DFT results

Formula & Space group & Case & Functional & Density of states within about 0.4 eV of the Fermi level [states/eV per atom] \\
\hline
L12 Cu3Pd & Pm-3m & Lu-on-Pd substitution, 1 in 8 & GGA-PBEsol & 0.359 \\
AgNi4La2P3 & P-4m2 & neutral La-site vacancy, 30-atom cell & optB88-vdW & 0.592 \\